Mn3Li4OF11 (P1, #1) / r²SCAN+U / magnetic moment: 0.00 μ_B/atom
K2NiF4-type Ca2SiO4, point defect O(i) / the study of a defect (r²SCAN, against HSE06's band edges) / defect formation energy at mid-gap under the most favorable growth conditions: 2.81 eV / interstitial E_f at EF = Eg/2 (elemental chemical potential): 1.71 eV
TcFe4 (Fmmm), (115) surface / r²SCAN / work function φ: 4.84 eV
Chevrel Mo3Se4 / PBEsol / bulk modulus: 53 GPa
NiBiSe (P2_13, #198) / r²SCAN+rVV10 / bulk modulus: 95 GPa
Mn5Si3-type Y5Si3, point defect C(i) / r²SCAN / C binding energy (one added atom): 0.84 eV / excess volume of the cell with one added C atom over the pristine cell: 3.6 Å³ / net spin moment change of the simulation cell after inserting one carbon atom: 0.00 μB
Hf3GeO8 (I-42m, #121), (110) facet / r²SCAN / surface energy: 1.65 J m-2
Zr3SnO7 (P21) / QSGW with the vertex / Eg (QSGW with vertex corrections): 5.16 eV / smallest direct gap in vertex-corrected quasiparticle self-consistent GW: 5.27 eV
Pb2TeS (R-3m, #166), start: r²SCAN / G0W0@r²SCAN / lowest direct QP gap from one-shot GW starting from r2SCAN: 1.12 eV / difference between the direct and fundamental band gaps (G0W0 from r2SCAN): 0.05 eV
ScB12 (Fm-3m), (331) surface / r²SCAN / surface energy: 2.69 J m-2
PbCdPd3S2 (R-3m, #166) / r²SCAN / density: 8.41 g/cm^3 / formation energy ΔEcp relative to the most competing phases: 42 meV per atom / E_coh: 3.63 eV atom⁻¹ / electronic density of states at the Fermi level N(EF): 0.24 per eV per atom
Sc4AsS2 (Cmcm) / r²SCAN / density: 3.94 g/cm^3 / formation energy ΔEcp relative to the most competing phases: 11 meV per atom / E_coh: 5.23 eV atom⁻¹ / electronic density of states at the Fermi level N(EF): 0.54 per eV per atom
Pt2FeTi (P4/mmm, #123), (111) facet, slab: large / r²SCAN / H adsorption energy (r2SCAN): -0.501 eV
Sn3Ru2La3 (Cmcm, #63) / r²SCAN / density: 7.67 g/cm^3 / formation energy ΔEcp relative to the most competing phases: 109 meV per atom / E_coh: 4.84 eV atom⁻¹ / electronic density of states at the Fermi level N(EF): 0.77 per eV per atom
Cd7HfSb16 (I222, #23) / r²SCAN+rVV10 / ΔHf: 0.01 eV atom⁻¹
Pb2TeO5 (C2/c, #15) / G0W0 with spin-orbit coupling / calculated energy gap: 3.67 eV
half-Heusler SnPdTi / HSE06 / atomic volume: 19.4 Å³/atom
CN (R-3m), (0001) surface / r²SCAN / surface energy: 0.06 J m-2
LiNbO3-type MgTiO3 (R3c) / r²SCAN+rVV10 / density: 3.94 g/cm^3 / formation energy ΔEcp relative to the most competing phases: 21 meV per atom / E_coh: 6.33 eV atom⁻¹; vs measured: MgTiO3 (rhombohedral, R-3): density 3.84 g/cm³
RuRhS4 (P2_1/c, #14), (010) facet / the study of adsorption in BEEF-vdW (on RPBE's structures) / standard deviation of the hydrogen adsorption energy over the BEEF-vdW ensemble: 0.10 eV / standard deviation of the sulfur adsorption energy over the BEEF-vdW ensemble: 0.08 eV / BEEF-vdW ensemble standard deviation of E_ads(H) − E_ads(S): 0.10 eV
Heusler GaTiNi2, (331) facet, non-spin-polarized / PBEsol / surface energy: 2.16 J m-2
MnLi2N2 (Ibam, #72) / r²SCAN / atomic volume: 10.0 Å³/atom
wurtzite BP, (11-20) facet / r²SCAN / surface energy: 1.73 J m-2
InGeSe3 (P-31m, #162) / r²SCAN / rigidity modulus: 13 GPa / elastic modulus (E): 33 GPa